Q: What does HSE06 on r²SCAN geometries give for an O atom (bonded to 3 In and 1 Ga; 2.83 Å from the defect) at an O vacancy holding one H (charge -1; as H on metal; the missing O was bonded to 2 In, 1 Ga and 1 Zn; nearest metals Zn at 1.9 Å, In at 2.0 Å, In at 2.5 Å, Ga at 2.6 Å and Zn at 3.2 Å) in a-InGaZnO (In:Ga:Zn = 2:1:2) (remark: such values missed their lab check; a learned potential made the glass; metals trap two of the electrons, and in HSE06 such forms are almost never as stable as charge +1)?
A: The NQCC C_Q for ¹⁷O is -1.46 MHz.